First-principles data

| formula | space group | case | theory | remark | result |
|---|---|---|---|---|---|
| amorphous indium-gallium oxide (2:1 In:Ga) | - | O atom (neighbours In at 2.08 Å (which has 5 O), In at 2.09 Å (5 O), In at 2.24 Å (6 O); 2.63 Å from the defect) at an O vacancy (charge +2; the missing O was bonded to 2 In and 1 Ga; nearest metals Ga at 2.1 Å, In at 2.3 Å, In at 2.4 Å, In at 3.4 Å and In at 3.6 Å) | r²SCAN with half a core hole | such values missed their lab check; a learned potential made the glass | O K-edge absorption onset shift relative to the same atom without the defect -1.15 eV; O K-edge absorption centroid shift relative to the same atom without the defect -0.37 eV |
| cubic ZrC (zirconium carbide) | Fm-3m | Au dissolved, chemical-potential range limited by precipitation of the pure elements or by vacancies forming spontaneously, without other compounds as competing phases | PBEsol on r²SCAN geometries | not checked against measurements | equilibrium activation energy for diffusion by the interstitial mechanism, relative to its most stable site (Zr-rich limit) 7.12 eV; equilibrium activation energy for diffusion by the interstitial mechanism, relative to its most stable site (C-rich limit) 6.15 eV |
| gaseous Pt(CO)2(PMe3) | - | name: dicarbonyl(trimethylphosphine)platinum | ωB97X-D3(BJ) | - | Hirshfeld partial charge on platinum 0.00 e; Hirshfeld partial charge on each coordinated CO -0.10 e; Hirshfeld charge on the PMe3 ligand 0.20 e |
| a-SiO2 terminated by OH at an areal density of 4.1 nm⁻² | - | band of the torsion of CH3 bonded to C (mixed with the Hf-N stretch of N bonded to two C and Hf; one mode per cell) at the reacting site after the step (O)2Hf(NEtMe)2* + H2O → (O)2Hf(NEtMe)(OH)* + HNEtMe (earlier: Hf(NEtMe)4 binds at O-H and loses NEtMe as HNEtMe, then the grafted group loses NEtMe as HNEtMe to another O-H), supercell cross-section 1.5 nm² | r²SCAN+rVV10 | not checked against measurements; one small patch, and a learned potential made the glass; the product may have lower forms | IR intensity per cell with the field normal to the surface 0.7 km/mol |
| non-crystalline Al2O3 layer over a non-crystalline SiO2 underlayer | - | Al atom (bonded to 1 H at 1.56 Å and 3 O at 1.72 to 1.83 Å; bonded to the added H; 0.5 Å into the amorphous SiO2 from the interface) at interstitial H (charge -1; 1.4 Å into the amorphous SiO2 from the interface) in a stack | r²SCAN ΔSCF on HSE06 geometries | atoms' shifts narrowly missed their lab check; one small model of the interface; the frozen core made Al's shifts 12% off in test molecules; not converged with the cell's size | Al 2p core-level shift (CLS) referenced to the same atom in the defect-free cell -1.61 eV |
| amorphous InGaZnO4 (cooled at 270 K/ps) | - | O atom (bonded to 2 In and 1 Zn; 2.95 Å from the defect) at interstitial H (charge -1; as a hydroxyl; nearest metals Zn at 2.3 Å, Zn at 2.4 Å, In at 3.0 Å, Ga at 3.0 Å and In at 3.0 Å) | r2SCAN | not checked against measurements; a learned potential made the glass; metals trap two of the electrons, and in HSE06 such forms are almost never as stable as charge +1; without the cell's charged background, about 0.2 eV higher per unit of positive charge; with the core hole its sign may differ | initial-state O 1s binding energy relative to the average for oxygen in the defect-free film -0.42 eV; initial-state O 1s core-level shift (CLS) from the same atom's binding energy in the pristine structure -0.08 eV |
| reaction H2* + I* → HI* + H* on Al-terminated D023-ZrAl3(110) | - | - | harmonic transition-state theory on optB88-vdW//rev-vdW-DF2 | the same calculation in rev-vdW-DF2 missed its lab check on barriers | log10 of the site-normalized forward rate constant in s⁻¹ at unit coverages, 200 °C -5.9; log10 of the site-normalized forward rate constant in s⁻¹ at unit coverages, 300 °C -3.1; log10 of the site-normalized forward rate constant in s⁻¹ at unit coverages, 400 °C -1.2; common logarithm of the rate constant of the back reaction in s⁻¹ per site, at 300 °C and unit coverages 11.4 |
| surface reaction (CH3)2NNH2_ads → CH3N(CH2)NH2_ads + H_ads on Rh(111) with 9.9 × 10¹⁴ cm⁻² of preadsorbed CO | - | cell cross-section 1.01 nm^2 | harmonic transition-state theory on RPBE//rev-vdW-DF2 | the layer rearranges into a higher form than its reference, and a lower one may exist; any barrier to entering the layer is left out; may be too fast, as any rise to the separated fragments isn't counted | log10(reaction probability per collision from the gas) at 300 °C, site blocking by the layer ignored -17.5 |
| ferroelectric orthorhombic hafnium oxide | - | Zr_Hf–Zr_Hf complex, charge -1, spin 1/2, about C1 symmetry, nucleus: O with 1 Hf at 2.03 Å and 2 Zr at 2.08 to 2.12 Å, 2.12 Å from the atom with the most spin | HSE06 | the electron may be partly the host's own | PAW-sphere p spin population of the atom -0.006 electrons |
| PH on the Al-terminated (10-11) surface of Ni2Al3 | - | - | RPBE//rev-vdW-DF2 | the same calculation in rev-vdW-DF2 missed its lab check | formation energy referenced to gas-phase PH3 and H2 -1.19 eV |
| (110) surface of molybdenum, initially bare, with 1.2 bromine atoms added per square nanometer | - | recoil ejection of Br from the surface, single trajectory, topmost Br bonded to 3 Mo atoms of the slab and given 4.379 eV of kinetic energy along the outward normal, 0.84 nm² supercell, T = 0 K | r²SCAN molecular dynamics | - | normal component of the Br kinetic energy after 16.61 fs 3.75 eV; normal component of the Br kinetic energy after 35.69 fs 2.76 eV; normal component of the Br kinetic energy after 54.23 fs 2.02 eV; normal component of the Br kinetic energy after 80.84 fs 1.35 eV; normal component of the Br kinetic energy after 113.35 fs 0.93 eV; normal component of the Br kinetic energy after 149.35 fs 0.71 eV |
| an extra Ge atom in amorphous Ti42Si8N50 | - | relaxed from the largest voids, mean over sites | PBEsol on r²SCAN geometries | not checked against measurements; a learned potential made the glass; an estimate, as the glass settled further at some sites; the glass settled further at some sites | solution energy relative to bulk Ge 0.52 eV |
| O vacancy near the interface of orthorhombic Hf0.5Zr0.5O2(100) on amorphous Al2O3 | - | 2.3 Å into the amorphous Al2O3 from interface 1, total charge +1, reaction: H in the O vacancy → the vacancy + H on a nearby anion | r²SCAN + transition-state theory with a kT/h prefactor | one path at one site in one model; not checked against measurements | base-10 logarithm of the zero-point-corrected forward rate in s⁻¹ at 125 °C -29.9; base-10 logarithm of the zero-point-corrected forward rate in s⁻¹ at 400 °C -12.2 |
| germanium interstitial in amorphous Si4O5N2 | - | charge state q = +1, electron chemical potential at midgap, average over the cells' most stable sites | PBEsol on r²SCAN geometries | not checked against measurements; a learned potential made the glass; charge or spin leaves the guest in some cells | solution energy relative to bulk Ge 2.03 eV; incorporation energy relative to an isolated Ge atom -2.12 eV |
| SiH2CH3 adsorbed on Si-terminated PtSi(011) (axes b < a < c) precovered with 7.6 F per nm² | - | 1.58 nm² cell | rev-vdW-DF2 | the surface itself rearranges; the layer rearranges into a lower form than its reference; may include a further rebuilding of the surface | net charge of the adsorbed species by Bader analysis 0.48 e; adsorption-induced work function change -0.25 eV; top harmonic vibrational frequency of the adsorbed species 3064 1/cm |
| single Li adatom on free-standing pristine graphene under 2% biaxial tensile strain | - | - | RPBE on r²SCAN+rVV10 geometries | not checked against measurements | through-sheet diffusion barrier from where the atom lands 6.76 eV |
| the gas-phase insertion SiHCl3 + SiHCl → SiHCl2SiHCl2 | - | - | CCSD(T)//ωB97X-D3(BJ) | - | enthalpy change of the reaction at 298 K -178.2 kJ mol⁻¹ |
| NbAl3 | I4/mmm | Y migration by the vacancy mechanism, on Al's site, paired with a vacancy of Al | r2SCAN | - | transition-state yttrium magnetic moment 0 μB; defect relaxation volume in the saddle-point configuration 15.2 Å3; shortest Y-Al interatomic distance at the saddle point 2.81 angstrom; shortest Y-Nb interatomic distance at the saddle point 2.89 angstrom |
| reaction Si3H8* → SiH3SiH2* + SiH3* on the Co/Si termination of CoSi(100) precovered by CO at 3.4 per nm² | - | cell cross-section 1.17 nm^2 | rev-vdW-DF2 | this method missed its lab check on clean surfaces' barriers; the barrier may be too low, as DFT didn't follow the whole path | Ea of the reverse step, with the products adsorbed apart as the reference 2.16 eV; TS energy vs. gas-phase reactant -1.85 eV; TS energy shift, covered minus clean surface, gas-referenced 1.22 eV |
| SiOₓ (amorphous, x = 1.5, cell formula Si44O66) | - | reaction Si-O + H2 → Si-H + H-O of one molecule with one Si-O bond, single site selected for low ETS, d(Si–O) = 1.66 Å, θ(Si–O–Si) = 147°, attacked Si bonded to 2 O + 2 Si, leaving O to 2 Si | rev-vdW-DF2 on r²SCAN+rVV10 geometries | not checked against measurements; the glass is a bond-switching model | E(pre-reaction complex) − E(empty glass) − E(free molecule) -0.14 eV |
| Ti substituting for Sc at the coincidence interface of Al3Sc(111) with O-terminated α-quartz SiO2(0001) | - | one solute atom per 0.87 nm², matched at 3:4 surface cells, rotated by 30°, SiO2 strained by 1.7% and 1.7% | PBEsol | not checked against measurements; an idealized interface, with no sites tried inside the SiO2; the partner has distorted; a lower structure may exist | E_seg,min (from a substitutional site in bulk Al3Sc, negative if bound) -0.21 eV |
| Re | P63/mmc | free-standing 4.02 nm thick (0001) film, 18 atomic layers, 300 K, current along [11-20], by projection on atomic spheres | r2SCAN | a lower magnetic state may have been missed | layer-resolved ballistic conductance fraction (layer 1 from the top) 6.7 %; layer-resolved ballistic conductance fraction (layer 2 from the top) 4.5 %; layer-resolved ballistic conductance fraction (layer 3 from the top) 5.6 %; layer-resolved ballistic conductance fraction (layer 4 from the top) 5.3 %; layer-resolved ballistic conductance fraction (layer 5 from the top) 5.8 %; layer-resolved ballistic conductance fraction (layer 6 from the top) 5.3 % |
| hydroxyl-terminated hexagonal La2O3(0001) with a surface OH density of 10.0 nm⁻² | - | N atom (bonded to 2 H and C, and to La of the surface; donating 2 H bonds to O) of intact adsorbed aniline, surface concentration Γ = 0.83 nm⁻² | r²SCAN on r²SCAN+rVV10 geometries | one of several forms of this termination; the surface is metastable, as it has a lower form; a bond of the surface opens | ground-state QTAIM charge of N -1.41 e |
| reaction AlH(CH3)2* → Al(CH3)2* + H* on Al-terminated θ-CuAl2(001) precovered with 2.2 hfac per nm² | - | 1.83 nm² cell, hfac: hexafluoroacetylacetonate | RPBE//rev-vdW-DF2 | the layer rearranges into a lower form than its reference; the layer has a lower arrangement that the search missed; counts from the reactant's rearranged layer; the search may have missed a lower arrangement of the layer | energy barrier for the surface reaction from the adsorbed initial state 0.61 eV; Ea of the reverse step, with the products adsorbed apart as the reference 0.24 eV |
| diamond-cubic germanium | Fd-3m | point defect Sr_Ge, defect charge -2, off-center Sr resembling an interstitial next to a vacancy, scattering by free carriers excluded, 1e20 defects per cm³ | HSE06 (partly with r²SCAN force constants) + T-matrix and Boltzmann transport | the same calculation in r2SCAN missed its lab check on dopants that give free carriers; from a small supercell, whose images affect the defect strongly; rough, as an atom is too loosely held to be harmonic | κph at T = 200 K 24.7 W/(m K); κph at T = 400 K 16.9 W/(m K); κph at T = 600 K 13.3 W/(m K) |
| substrate-free ZrO2 film 6 cation layers thick, cut parallel to the (010) plane of the antipolar Pbca crystal | - | Miller indices referred to a 10.1 × 5.3 × 5.1 Å cell, under +1.5% biaxial strain, clean surfaces | r²SCAN+rVV10 | not checked against measurements; it may have no barrier to the lower form; only metastable | surface stress fxx (x along the 5.16 Å cell edge, tensile > 0) -2.07 N/m; tension-positive surface stress at right angles to the cell's 5.16 Å side -3.76 N/m; absolute value of the shear surface stress τxy with x parallel to the 5.16 Å lattice vector 0.01 N/m |
| reactant complex (RC) for the ligand-exchange reaction RuO(CH3)2F2 + Al(CH3)3 → RuO(CH3)3F + Al(CH3)2F in the gas phase | - | singlet state | ωB97X-D3(BJ) | - | d(Ru–F) for the bond broken by the reaction 1.98 angstrom; Mayer bond order of the reaction's scissile Ru–F bond 0.47; d(Al–C) for the bond broken by the reaction 1.98 angstrom; Mayer bond order of the reaction's scissile Al–C bond 0.99; separation of the ruthenium and carbon atoms between which the reaction forms a bond 3.32 angstrom; Ru-C Mayer bond order (bond formed by the reaction) 0.06 |
| acidic Ge–O hydrolysis (cluster: Ge(OH)3-OGe(OH)3, model for: GeO2, etchant: aq. H3O⁺) | - | 1 extra explicit H2O, 1 M etchant, associative mechanism | r²SCAN-D4/SMD//B3LYP-D4 | this method missed its lab check; the change with temperature is unreliable; with so few waters the barrier may be far off | log10(k_Eyring/s⁻¹) per bond at 80 °C with 1 mol/L etchant 4.1; log10(k_Eyring/s⁻¹) per bond at 160 °C with 1 mol/L etchant 4.1 |
| clean (110) surface of tungsten | - | one impact of a neutral 25 eV H atom, impacting along the normal, in-plane distances 0.87 Å from the uppermost W and 0.84 Å from an W 2.1 Å below the top, at 0 K, when the force on the projectile peaks | r²SCAN molecular dynamics | one trajectory, not a mean; leaves out the loss to the electrons, which may be larger | projectile force F_proj 96.2 eV/Å; distance from the impinging particle to its closest tungsten neighbor 0.86 angstrom; projectile depth below the topmost host atom (negative if above) 1.94 angstrom; projectile kinetic energy Ek 3.18 eV |
| single Ga atom on free-standing graphene with a six-atom vacancy (one ring removed) whose 6 edge atoms are each terminated by one F | - | - | rev-vdW-DF2 on r²SCAN+rVV10 geometries | the same calculation in r2SCAN+rVV10 missed its lab check | transition-state energy for penetration relative to the free atom -0.48 eV; energy relative to an adatom on the pristine sheet at the transition state for passing through 0.54 eV |
| anatase titanium dioxide | - | H_i–Al_Ti complex, charge +1, spin 1/2, about Cs symmetry, nucleus: Al with 6 O at 1.84 to 1.98 Å, part of the defect, 1.92 Å from the atom with the most spin | r²SCAN on HSE06 geometries | a lower, rearranged state exists; the isotropic part lacks core polarization | isotropic component of the aluminum-27 hyperfine interaction -20.1 MHz; ²⁷Al anisotropic hyperfine constant b (A∥ = a + 2b) 0.97 MHz |
| clean NiSi(010) (Pnma setting, b the shortest axis) | - | Cl atom (in Cl3Nb; bonded to Nb, and to Ni of the surface) of reacted NbCl5 (split into Cl3Nb (on Ni and Si), Cl (on Si) and Cl (on Ni and Si)), surface concentration Γ = 0.89 nm⁻² | RPBE ΔSCF on r²SCAN+rVV10 geometries | its lab check passed, but had no case like this; the thin slab distorts; the surface is metastable, as it has a lower form; other products may be lower | Cl 2p3/2 core-level binding energy (CLBE, Fermi-level reference, aligned to one measured peak) 198.31 eV |